First-principles data

compound & symmetry & case & theory & remark & result \\
\hline
gaseous Nb(vinyl)Cl4 & - & name: tetrachloro(vinyl)niobium & B2GP-PLYP-D3(BJ)//ωB97X-D3(BJ) & not checked against measurements & vertical ionization energy 10.19 eV; adiabatic ionization potential with rearrangement of the cation 8.56 eV; VEA 2.30 eV; adiabatic electron affinity 2.71 eV; vertical photodetachment energy of the anion 2.92 eV \\
Co & P63/mmc & cleavage through a sheet of Sn on Co sites in the (0001) plane, 4.78 Sn per nm² or 1 per 4 primitive cells of the plane, neutral cell, cut between atomic planes 1.98 Å apart & r²SCAN on rescaled PBEsol geometries & not checked against measurements & change in rigid work of separation per Sn atom relative to the pure crystal -1.53 eV; ideal cleavage strength (rigid separation, estimated at the opening where the PBEsol stress peaks) 25.3 GPa; peak traction change Δσ$_{max}$/σ$_{max}$,0 relative to the pure crystal (estimated at the PBEsol peak opening) -27.1 % \\
second transition state in the aqueous cleavage of the Al-O bond of Al(OH)2(H2O)-OSi(OH)3 (a cluster model of a silicate of Al) by HBr & - & 3 further explicit waters, etchant at 1 mol/L, its parts already together, a path on which the metal first binds the new group; at this point: Al-O breaks & ωB97M-V/SMD//B3LYP-D4 & - & Wiberg bond index (WBI) for the Al-O bond to the departing group 0.15; net atomic charge of the aluminum centre from intrinsic atomic orbitals 1.34 e; IAO partial charge of the leaving oxygen atom -0.87 e \\
a 5-layer stack of WS2 in AbA BcB CaC AbA CaC stacking & - & sites lettered from the bottom, anions in capitals & r²SCAN+rVV10 & not checked against measurements & average electrostatic potential at the atoms of layer 2 relative to those of layer 1 (layers numbered from the bottom) -46.5 mV; upward e⁻ transfer (layer 1 → layer 2) 1.64 ×10¹² cm⁻²; average electrostatic potential at the atoms of layer 3 relative to those of layer 2 (layers numbered from the bottom) -54.8 mV; upward e⁻ transfer (layer 2 → layer 3) 1.69 ×10¹² cm⁻²; average electrostatic potential at the atoms of layer 4 relative to those of layer 3 (layers numbered from the bottom) -54.9 mV; upward e⁻ transfer (layer 3 → layer 4) 1.71 ×10¹² cm⁻² \\
reaction Ir(acac)3* → Ir(CH3C(O)CC(CH3)O)(acac)2* + H* on Ir(111) precovered with 3.7 NH per nm² & - & 1.61 nm² cell, acac: acetylacetonate & harmonic transition-state theory on RPBE//rev-vdW-DF2 & the layer rearranges into a higher form than its reference, and a lower one may exist; the search may have missed a lower arrangement of the layer; any barrier to entering the layer is left out; may be too fast, as any rise to the separated fragments isn't counted & base-10 logarithm of the reaction probability per incident gas molecule at 300 °C, if not blocked by the layer -38.3 \\
loss of SiH$_{3}$ from cyclo[CH(SiH$_{3}$)CHCHCHCH](a) to give Cp(a) + SiH$_{3}$(a) on δ-phase Ni$_{2}$Si (Ni-terminated (100) surface, cell edges b < a < c) & - & - & optB88-vdW//rev-vdW-DF2 & the same calculation in rev-vdW-DF2 missed its lab check; it probably has a faster way to split & intrinsic activation energy of the surface step, from the adsorbed reactant 1.18 eV; E$_{TS}$ relative to the gas-phase reactant -1.68 eV \\
isolated neutral Si–Tl diatomic system & - & lowest electronic state obtained, classical binary collision, repulsive part of the potential only, thallium on silicon at rest, incident energy in the lab frame & scalar-relativistic r²SCAN & not checked against measurements & elastic stopping cross section at 828 eV 733 eV Å²; elastic stopping cross section at 2483 eV 1370 eV Å²; elastic stopping cross section at 8277 eV 2410 eV Å²; elastic stopping cross section at 24832 eV 3630 eV Å² \\
one P atom on free-standing monolayer h-BN with a single N vacancy & - & the relaxed defect's two sides differ, and one is called the upper, where it lands from above & r²SCAN+rVV10 & - & calculated Γ-point band gap (71-atom sheet supercell) 4.65 eV \\
Y-substituted rutile TiO$_{2}$ (24-f.u. supercell, 2 Y_Ti, 1 oxygen vacancy) & - & lowest in energy of the arrangements tried, relaxed to σ$_{ij}$ = 0, P1 space group, indexed on the ideal rutile cell with a ≤ b & PBEsol on r²SCAN+rVV10 geometries & not checked against measurements; the rutile cell can't hold a distortion that may lower it & average BEC of O along a -2.85 e; mean oxygen dynamical effective charge along the b axis -2.86 e; avg. O Born effective charge (BEC, cc component) -3.46 e \\
amorphous HfO2 with 6.7 OH per nm² & - & HfCl4 adsorbed on a full inhibitor layer of ethanethiol (bound by EtSH + OH* → C2H5S* + H2O; 3.3 per nm²), less one molecule per cell,, 1.19 nm² cell, gas at 10 Pa & transition-state theory on rev-vdW-DF2//r²SCAN+rVV10 & not checked against measurements; one patch of a glass that a learned potential made; with estimated vibrations & lg θ$_{eq}$ for molecular adsorption at 250 °C, with no reactions considered 0.0 \\
wurtzite Al0.83Sc0.17N with In on 16.7% of the cation sites & - & stress-free, one quasi-random Al32Sc8In8N48 cell & DFT (LDA) & the same calculation in r2SCAN+rVV10 missed its lab check & ε$_{∞}$ perpendicular to c 5.33; high-frequency dielectric constant parallel to the c axis 5.58 \\
Cl/TiN(100) with 1.4 Cl atoms nm⁻² adsorbed on the originally clean surface & - & reaction HCl(g) → Cl(surface) + 1/2 H2(g), cell area 0.71 nm² & rev-vdW-DF2//r²SCAN+rVV10 & not checked against measurements & mean energy change of the reaction on going from zero to this coverage -1.65 eV \\
amorphous In2O3 & - & In atom (with a share of the trapped electrons; neighbours O at 2.11, 2.24, 2.24 and 2.27 Å; nearest metal In at 2.87 Å; 3.12 Å from the defect) at interstitial H (charge -1; as a hydroxyl; nearest metals In at 2.6 Å, In at 2.7 Å, In at 3.0 Å, In at 3.1 Å and In at 3.2 Å) & DFT-r2SCAN & not checked against measurements; a learned potential made the glass; it may ionize in a larger cell; metals trap two of the electrons, and in HSE06 such forms are almost never as stable as charge +1; includes a lasting rearrangement of the glass; without the cell's charged background, about 0.2 eV higher per unit of positive charge; with the core hole its sign may differ & In 1s XPS binding energy shift (initial-state approximation) referenced to the mean of all In sites in the defect-free film 0.44 eV; initial-state In 1s core-level binding energy shift relative to the same atom in the defect-free structure 0.08 eV \\
gas-phase reaction Ga(NEtMe)3 → Ga(NHMe)(NEtMe)2 + C2H4 & - & - & PBE0-D3(BJ) & not checked against measurements & reaction enthalpy change, ΔH$_{rxn}$ (298 K) 90.5 kJ/mol; entropy of reaction at 298 K and 1 bar 177 J/(mol K) \\
alpha-gallium(III) oxide & R$\bar{3}$c & Co interstitial defect (Co$_\text{i}$) & DD-RSH-CAM & a lower state may be missing; less sure for a partly filled d or f shell; a charge may not be stable; the carriers may be the host's own; the host's gap may be too wide; this method missed its lab check & charge-state transition level (4+/3+) referenced to the VBM 0.23 eV; charge-state transition level (4+/3+) under the CBM 5.67 eV \\
amorphous Al2O3 with 7.2 OH per nm² & - & Cl atom (bonded to Si; one of 2 alike) of intact adsorbed SiCl2, coverage 0.90 per nm² & PBEsol ΔSCF on r²SCAN+rVV10 geometries & its lab check passed, but had no case like this; one small patch, and a learned potential made the glass; the surface is metastable, as it has a lower form; at best metastable, as a reacted form is lower; a bond of the surface opens & Cl 2p3/2 core ionization energy (relative to the vacuum level of the surface with no adsorbate, calibrated using one experimental peak) 203.87 eV \\
amorphous InGaO_x (In/Ga = 1/1) & - & In atom (bonded to 6 O; 4.00 Å from the defect) at interstitial H (charge -1; as H on metal; nearest metals Ga at 1.7 Å, In at 2.0 Å, Ga at 3.3 Å, In at 3.3 Å and In at 3.4 Å) & DFT-r2SCAN & not checked against measurements; a learned potential made the glass; usually not the lowest form at this charge; without the cell's charged background, about 0.2 eV higher per unit of positive charge; with the core hole its sign may differ & In 1s XPS binding energy shift (initial-state approximation) referenced to the mean of all In sites in the defect-free film 0.43 eV; initial-state In 1s core-level binding energy shift relative to the same atom in the defect-free structure -0.03 eV \\
Al-doped polar orthorhombic HfO$_{2}$ (Pca2₁) with Al on 18.8% of cation sites and charge-compensating vacancies on 4.69% of O sites & - & unstressed, disorder represented by a single Hf$_{26}$Al$_{6}$O$_{61}$ quasirandom cell & HSE06 on r²SCAN+rVV10 geometries & not checked against measurements; the polar phase is strongly distorted & calculated band-gap energy (counting any defect levels) 5.53 eV \\
HfN (hafnium nitride) & Fm$\bar{3}$m & Co dissolved, chemical potentials bounded by the elemental phases or spontaneous vacancy formation, competing compounds not considered & RPBE on r²SCAN geometries & the same calculation in r2SCAN missed its lab check & equilibrium activation energy for diffusion by the Hf vacancy mechanism, relative to its most stable site (Hf-rich limit) 4.40 eV; equilibrium activation energy Q for diffusion via N vacancies in the Hf-rich limit, measured from its lowest-energy site 2.70 eV; equilibrium activation energy Q for diffusion via Hf vacancies in the N-rich limit, measured from its lowest-energy site 2.83 eV; equilibrium activation energy for diffusion by the N vacancy mechanism, relative to its most stable site (N-rich limit) 4.20 eV \\
shorted FeCAP made of (001)-oriented Pca21 HfO$_{2}$ and (0001)-oriented, boron-terminated TiB$_{2}$ electrodes & - & single-domain ferroelectric 8 cation planes thick, misfit taken up by straining AlB$_{2}$-type TiB$_{2}$, abrupt interfaces, taking P = 0 for cubic fluorite, P directed from plane 1 toward the opposite interface & r²SCAN+rVV10 & not checked against measurements & out-of-plane polar shift between the cation and anion sublattices at cation layer 2 0.32 Å; out-of-plane polar shift between the cation and anion sublattices at cation layer 3 0.33 Å; out-of-plane polar shift between the cation and anion sublattices at cation layer 4 0.33 Å; out-of-plane polar shift between the cation and anion sublattices at cation layer 5 0.34 Å; out-of-plane polar shift between the cation and anion sublattices at cation layer 6 0.35 Å; out-of-plane polar shift between the cation and anion sublattices at cation layer 7 0.33 Å \\
reaction AlCpCl* → AlCl* + (Cp)* on Al-terminated Al3Ta(110) & - & - & rev-vdW-DF2 & - & breaking Al-C bond distance at the TS 2.59 Å; absolute value of the transition-state imaginary frequency, frozen slab 88 cm⁻¹; q$_{ads}$(TS), net Bader charge -0.64 e; ΔZPE‡ (forward) -0.03 eV \\
NF$_{3}$ on the fully Si–H terminated Si(111) surface & - & coverage 0.87 per nm², reacted: split into NF2 (on Si) and F (on Si), 1 F-N bond opened & ωB97M-V//r²SCAN+rVV10 & not checked against measurements; other products may be lower & adsorption energy with surface reaction, referenced to the gas-phase molecule (exothermic negative) -2.59 eV \\
a-InGaZnO$_{4}$ (cooling rate 270 K/ps) & - & O atom (bonded to 1 In and 2 Ga; 3.79 Å from the defect) at interstitial H (charge +1; as a hydroxyl; nearest metals Zn at 2.3 Å, In at 2.5 Å, Zn at 2.8 Å, In at 2.9 Å and Zn at 3.1 Å) & DFT-r2SCAN & not checked against measurements; a learned potential made the glass; without the cell's charged background, about 0.2 eV higher per unit of positive charge; with the core hole its sign may differ & O 1s XPS binding energy shift (initial-state approximation) referenced to the mean of all O sites in the defect-free film 0.24 eV; initial-state O 1s core-level binding energy shift relative to the same atom in the defect-free structure 0.00 eV \\
gaseous ZrCp(NMe2)3 & - & name: (cyclopentadienyl)tris(dimethylamido)zirconium & ωB97M-V//ωB97X-D3(BJ) & - & N 2p contribution to the orbital from which the electron is removed in vertical ionisation 71 %; H 1s contribution to the orbital from which the electron is removed in vertical ionisation 16 %; C 2p contribution to the orbital from which the electron is removed in vertical ionisation 8 %; RMS radius of the orbital vacated by vertical ionization 2.1 Å \\